First-principles data

crystal & space group & theory & remark & E_form [eV atom⁻¹] \\
\hline
Ca3Li2Zn2P4 & P-3m1 & HSE06 hybrid DFT & - & -0.97 \\
GaAl4N2As3 & I-4m2 & PET-OMat-S (machine-learned potential) & - & -0.50 \\
WIr2 & Cmcm & DFT-LDA & - & -0.31 \\
IrRhZnGa & F-43m & PET-MAD-S 1.6 (machine-learned potential) & - & -0.56 \\
Ga5NAs4 & R3m & BEEF-vdW & - & -0.17 \\
Sn5SSe2Te2 & I4mm & r²SCAN+SOC & - & -0.31 \\
CuIn4AlTe8 & P-42m & HSE06 hybrid DFT & - & -0.46 \\
MgZr2Zn & P4mm & HSE06 hybrid DFT & - & -0.11 \\
ScTi2Al4 & I4/mmm & HSE06 hybrid DFT & - & -0.46 \\
Ti2MoAu & Fm-3m & BEEF-vdW & - & -0.22 \\
Li2ClI & I-42d & DFT-LDA & doubtful: it includes the strain energy of another functional's geometry & -1.72 \\
KNa2CuO2 & I4/mmm & RPA@r²SCAN & - & -1.28 \\